crystal, space group, theory, remark, ΔE_mix vs. Cm ScIn2Ga3N6 and Cm ScIn2Al3N6 [meV per atom]
ScIn2AlGa2N6, "Cm, no. 8", SCAN, doubtful: it includes the strain energy of another functional's geometry, -0.749